DFT results

crystal & space group & method & result & measured \\
\hline
Sr$_{2}$ScSbO$_{6}$ & C2/m & HSE & calculated minimum vertical gap between the valence and conduction bands 5.68 eV; theoretical density 5.61 g/cc; signed distance to the hull of all other phases (positive above) -97 meV atom⁻¹ & Sr2ScSbO6 (tetragonal): density = 5.49 g/cm³ \\
Ruddlesden-Popper Sr2TiO4 & I4/mmm & HSE & calculated minimum vertical gap between the valence and conduction bands 3.72 eV & - \\